Pb₂SnSSe₂(100) surface [Imm2] (4.2 Å thick) was studied in hybrid DFT (HSE06), where its computed minimum direct band gap equals 2.192 eV.